DFT results

At the r2SCAN level, cubic U<sub>4</sub>RhGa<sub>12</sub> in Im-3m, #229 shows a mean atomic volume of 18.7 Å³ per atom.

According to r2SCAN, V3Al in Pm-3n has a mean atomic volume of 14.2 Å³ per atom.

According to r²SCAN+rVV10, rhombohedral MoP<sub>3</sub>S<sub>2</sub> in R-3m, #166 has a mean atomic volume of 20.0 Å³ per atom.

At the r²SCAN+D4 level, orthorhombic antimony sulfochloride in Pmc2<sub>1</sub>, #26 shows a mean atomic volume of 25.8 Å³ per atom.

According to r²SCAN+rVV10, orthorhombic Cs<sub>5</sub>AuSe<sub>3</sub> in Cccm, #66 has a mean atomic volume of 45.1 Å³ per atom.

At the PBE level, cubic Co<sub>3</sub>Pt in Pm-3m, #221 shows a mean atomic volume of 12.3 Å³ per atom.

According to PBE, orthorhombic GdPtSi in Pnma, #62 has a mean atomic volume of 19.2 Å³ per atom.

According to r2SCAN, AcPtGe in I41md has a mean atomic volume of 24.6 Å³ per atom.